Simulation summary

bare Ru(0001), band of the symmetric C-H stretch of CH3 bonded to Ga (2 modes per cell) at the reacting site after the step GaMe3 → GaMe2* + Me*, 1.0 nm² cell; r2SCAN+rVV10 (remark: the product may have lower forms); average bond length for the stretching mode 1.094 Å; bond-parallel Cartesian force constant k∥ between the two bonded atoms 30.2 eV/Å²
cubic carbon (C) (Fd-3m, cubic), S substitutional next to a N substitutional, charge +2, spin 1/2, about C3v symmetry, nucleus: S with 3 C at 1.68 Å and 1 N at 1.98 Å, part of the defect, 1.98 Å from the atom with the most spin; DD-PBE0 on HSE06 geometries; e²Qq/h of ³³S 20.5 MHz; net unpaired spin inside the atomic Voronoi polyhedron 0.353 electrons
wurtzite-structure AlN containing 8.33 at.% gallium and 8.33 at.% lanthanum relative to total cations, stress-free, one quasi-random Al40Ga4La4N48 cell, lowest unconstrained path found for polarization reversal in 48 formula units; r2SCAN+rVV10; average volume per cation in the transition-state structure 22.79 Å^3; c/a ratio in the transition-state geometry 1.627; theoretical bandgap energy (at the transition state) 2.77 eV
one NH3 molecule on free-standing monolayer 1H-MoS2 with a hole of one ring (three Mo and three S columns); HSE06-D3(BJ) on r2SCAN+rVV10 geometries (remark: r2SCAN+rVV10 missed its lab check on the few such cases measured; the empty sheet may be in a higher spin state; one such state, which may not be the lowest); E(chemisorbed) − E(free gas) -2.36 eV
cubic SrTiO3 (Pm-3m) with Sb on 6.25% of the Ti sites (1.0×10²¹ cm⁻³), periodic array of neutral dopants, at the undoped r2SCAN lattice, no spin-orbit coupling; DFT-r2SCAN (remark: the same calculation in HSE06 missed its lab check; forms that distort the whole host were lower); optical effective mass of the undoped host in the rigid-band approximation at the same electron concentration 0.737 mₑ; unscreened ħω_p (undoped host, rigid bands, same electron concentration) 1.40 eV
gaseous FeCpMe(CO)2, name: dicarbonyl(cyclopentadienyl)(methyl)iron; G0W0@ωB97X-D3(BJ)//ωB97X-D3(BJ) (remark: not checked against measurements); negative of the energy of occupied level 1 relative to vacuum, counted from the highest, degenerate levels grouped 7.9 eV; negative of the energy of occupied level 2 relative to vacuum, counted from the highest, degenerate levels grouped 8.2 eV; negative of the energy of occupied level 3 relative to vacuum, counted from the highest, degenerate levels grouped 8.6 eV; negative of the energy of occupied level 4 relative to vacuum, counted from the highest, degenerate levels grouped 9.0 eV; negative of the energy of occupied level 5 relative to vacuum, counted from the highest, degenerate levels grouped 9.8 eV; negative of the energy of occupied level 6 relative to vacuum, counted from the highest, degenerate levels grouped 9.8 eV
clean anatase-TiO2(101) slab, surface Ti atom (bonded to 5 O, and to I of the adsorbate; 0.8 Å below the adsorbate-free surface's top heavy atom) beside reacted SiH2I2 (split into H2ISi (on O and Ti) and I (on Ti)), coverage 0.86 per nm²; PBEsol ΔSCF on r2SCAN+rVV10 geometries (remark: its lab check passed, but had no case like this; other products may be lower; less sure, as electrons probably drifted into a level that the hole pulls down; less sure for a transition metal in a compound); Ti 2p3/2 chemical shift referenced to the substrate's own Ti 2p3/2 line -0.20 eV
reaction [Au(NH2OH)(H2O)]⁺(aq) ⇌ [Au(NH2OH)(OH)](aq) + H⁺(aq), ligand, in any protonation state: hydroxylamine; ωB97M-V/SMD//B3LYP-D4 with 12 explicit outer waters plus a DLPNO-CCSD(T) correction found without them (remark: the same calculation in ωB97M-V/SMD missed its lab check; the method's mean absolute error on like measurements is 1.9 log units); negative base-10 logarithm of the acid dissociation constant at 25 °C 5.4
isolated Pt adatom at the A-type step (square microfacet) of Mg(0001); DFT-PBEsol (remark: the same calculation in r2SCAN+rVV10 missed its lab check on barriers; the adatom is metastable, as it's lower once it enters or rearranges the surface; it may sink or react before it hops); migration barrier on the upper terrace, by hopping 0.261 eV; barrier to adatom hopping along the ascending step edge, on the lower terrace side 0.868 eV
diamond cubic silicon (Fd-3m, cubic), Te substitutional next to a Ga substitutional, charge 0, spin 1/2, about C3v symmetry, nucleus: Ga with 3 Si at 2.37 Å and 1 Te at 2.72 Å, part of the defect, 4.32 Å from the atom with the most spin; DD-PBE0 on HSE06 geometries (remark: the cell is far too small for this state; sensitive to the k-mesh); net unpaired spin inside the atomic Voronoi polyhedron 0.016 electrons
reaction Mo((CH3)3CN)2(N(CH3)2)2(g) + 2 NH3(g) → MoN(s) + 2 CH3C(CH2)CH3(g) + 4 HCN(g) + 8 H2(g) + 1/2 N2(g); optB88-vdW//rev-vdW-DF2 (remark: this method missed its lab check, putting depositions too far uphill); ΔEel for the reaction 9.20 eV; ΔG_rxn (200 °C, each gas at 1 bar) -0.40 eV; ΔG_rxn (300 °C, each gas at 1 bar) -1.96 eV; ΔG_rxn (400 °C, each gas at 1 bar) -3.55 eV
V_O with added F near the a-HfO2/a-SiO2 interface, 0.8 Å into the amorphous SiO2 from interface 1; HISS (remark: one site in one model; not checked against measurements); defect passivation energy, F2 molecule reference, mid-gap Fermi level of amorphous HfO2 (negative = energy released) -4.59 eV; passivation reaction energy at the midgap Fermi level of amorphous HfO2, HF consumed and 1/2 H2 formed (negative if exothermic) -1.55 eV
an extra Sc atom in organosilicate glass (SiCOH) with two methyl groups to three Si, charge +1, mean over cells; PBEsol on r2SCAN geometries (remark: not checked against measurements; the glass is a bond-switching model; an electronic state is unsure; a saddle is unconfirmed; a lower path may be missing); diffusion barrier for 10 Å of travel starting at the global-minimum site 3.95 eV
hfac adsorbed on Al-terminated θ-CuAl2(001) precovered with 8.2 F per nm², 1.83 nm² cell, hfac: hexafluoroacetylacetonate; RPBE//rev-vdW-DF2 (remark: the same calculation in rev-vdW-DF2 missed its lab check on clean surfaces; the surface itself rearranges; the layer rearranges into a lower form than its reference; an adsorbed state may be short-lived; may include a further rebuilding of the surface); formation energy relative to H2O(g), CH4(g), HF(g) and H2(g) 10.32 eV; E_ads − E_ads(clean surface), positive if weaker 0.93 eV
amorphous Ta30Si45C25, melt-quenched, atoms at rest; LDA + Kubo-Greenwood on PBEsol geometries (remark: the same calculation in r2SCAN missed its lab check on glasses; glasses richer in Si come out far too low; some light atoms bonded to each other; not fully relaxed; a learned potential made the glass); residual resistivity 197 μΩ·cm
hydroxylated rutile SnO2(110), with 4.7 terminal OH and 4.7 bridging OH per nm², reaction O-Sn(OMe)3* + H2O → O-Sn(OH)(OMe)2* + MeOH (co-reactant's ligand exchange; following O-H* + Sn(OMe)4 → O-Sn(OMe)3* + MeOH; the grafted Sn is bonded to one O and one OH of the surface), 1.29 nm² cell; r2SCAN+rVV10 (remark: this method missed its lab check on barriers; a barrierless path may exist; a lower path may exist; sensitive to the slab's thickness; the starting surface has a lower form); energy barrier relative to the adsorbed reactants 0.36 eV; transition-state energy relative to the separated reactants -0.42 eV; reverse activation barrier Ea,r with respect to the adsorbed products 0.13 eV; overall Ea (max. rise from any state to a later state, incl. desorption) 0.85 eV
gas-phase ligand exchange between SiF3CH2CH3 and Zn(C2H5)2 to form SiF2(CH2CH3)2 and Zn(C2H5)F; ωB97X-D3(BJ); internuclear separation of the reacting Si–F bond in the first reactant 1.59 Å; Mayer bond order of the reacting Si-F bond in the first reactant 1.15; Si Hirshfeld charge (first reactant) 0.58 e; second reactant's reacting Zn–C bond length 1.96 Å; second-reactant Mayer bond order for the Zn–C bond that undergoes reaction 0.97; Hirshfeld charge of the zinc atom in the second reactant 0.48 e
Ga3AlP4 (P-43m), As on Ga's site, an ordered alloy; r2SCAN with HSE06 band edges (remark: such peaks were too low in GaN); luminescence band maximum for radiative capture of a hole by the defect with charge 0 1.03 eV
the aqueous oxidation of the Si-H bond of SiH(SiH3)2-H (a cluster model of silicon) by HO2⁻, 6 further explicit waters, etchant at 1 mol/L, multistep oxidation; ωB97M-V/C-PCM//B3LYP-D4 (remark: this method missed its lab check); free energy of activation ΔG_act (25 °C, max. rise from reactants or any prior minimum) 84.3 kJ/mol; log10 of the reaction rate per bond in 1/s from the Eyring equation at 25 °C with 1 M etchant -2.0
hydroxylated α-Al2O3(0001) surface with 15.3 bridging OH groups per nm², band of the O-H stretch of OH bonded to two Al (one mode per cell) at the reacting site after the step O-SiMe3* + TiCl4 → O-TiCl3* + SiMe3Cl (earlier: SiMe3(NMe2) binds at O-H and loses NMe2 as HNMe2), 1.4 nm² cell; rev-vdW-DF2 (remark: not checked against measurements; the product may have lower forms); out-of-plane IR intensity per cell 13 km/mol
thermal ALD of Al3Ti on Al-terminated Al3Ti(110) from Ti(N(CH3)2)2Cl2, then AlH3(N(CH3)3), doses: 10 Pa for 2 s then 100 Pa for 10 s, with 5 s purges; a mean-field microkinetic model on rev-vdW-DF2 (worse than guessing on published processes) (remark: this model missed its lab check; growth from the precursor alone may be false; the model has no sink for the precursor's carbon, so any that stays limits growth; some by-products' volatility is assumed; saturation is unsure, as dense layers rebuild the surface; the cycles deposit an excess of the co-reactant's metal, off the film's composition, with solid AlN favoured; the amount may depend on the film's assumed reach; the co-reactant alone keeps depositing its own metal; the precursor alone deposits more if its residues can form a compound; the cycles swing, perhaps falsely, and their mean is taken); net Al atom uptake per ALD cycle at 400 °C 100000 atoms/nm²
TiF4/C54-TiSi2(111) (Si termination, I precoverage 5.9 nm⁻²), 1.36 nm² cell; rev-vdW-DF2 (remark: the layer has a lower arrangement that the search missed); Bader net charge Q_ads -0.06 e; adsorption-induced work function shift Δφ 0.06 eV; highest-frequency harmonic mode of the adsorbate 767 cm-1
GeSe2 (amorphous), reaction Ge-Se + H2O → Ge-OH + H-Se of one molecule with one Ge-Se bond, at one 2.41 Å bond picked for a low transition state, with the attacked Ge bonded to 4 Se, and the leaving Se to 2 Ge at an angle of 108° to the bond; r2SCAN+rVV10 (remark: this method missed its lab check on reaction energies; a learned potential made the glass); overall reaction energy from the free gas molecule and guest-free glass to the product (negative if downhill) -0.11 eV
gaseous Mo(NH2NH)Cp2Cl; PW6B95-D3(BJ)//ωB97X-D3(BJ); ΔEST (triplet minus singlet) 54.8 kJ/mol